Simulation summary

Within OFR2, a neutral Ti-on-W antisite (next to 12 Ti and 2 W) in TiW in Pmmn (32-atom cell) is found to have an electronic density of states near the Fermi level (within about 0.4 eV) of 1.222 states/eV per atom.

Within rVV10, 2H-NbS2 in P63/mmc, hexagonal is found to have an electronic density of states near the Fermi level (within about 0.4 eV) of 0.729 states/eV per atom.